First-principles data

When a sheet of WMoSSe3 in P21/m (1 layer) is calculated with r²SCAN+D3(BJ)-ATM, the hole mass (harmonic mean over directions) is 0.508 m_e. When CuAg$_{3}$Nb$_{4}$O$_{12}$ in P1, No. 1 is calculated with SG4 (remark: doubtful), the hole mass (harmonic mean over directions) is 4.431 m_e. We ran SevenNet-l3i5 (machine-learned potential) on a copper dopant on a cobalt site (16-fold site) in HfCo$_{5}$ in F$\bar{4}$3m, No. 216 (substituted fraction x = 1/20) and found that its substitution energy is -0.09 eV. When a (100) slab of Sc$_{3}$NiC$_{4}$ in Immm, No. 71 (8.5 Å thick layer) is calculated with r²SCAN+rVV10, the surface energy is 2.54 J/m². We ran DFT-r2SCAN on LaCe$_{3}$Ni$_{4}$Bi$_{4}$ in P$\bar{4}$3m, No. 215 and found that its largest spin moment on one atom is 0.683 μB. We ran DFT-PBEsol on KBiSSe in R3m, No. 160 and found that its shear modulus (Hill average) is 22.35 GPa, its Young's modulus (Hill average) is 56.16 GPa, its elastic constant C11 is 74.10 GPa, its elastic constant C12 is 20.99 GPa and its elastic constant C13 is 24.48 GPa. When a (110) slab of CrTiZrN$_{3}$ in I4mm, No. 107 (8.7 Å thick layer) is calculated with DFT (LDA), the net moment is 0.46 μB per atom. When a (100) slab of Ga$_{2}$AlN$_{2}$P in Imm2, No. 44 (5.1 Å thick layer) is calculated with GAM (remark: doubtful: it includes the strain energy of another functional's geometry), the surface energy is 0.96 J/m².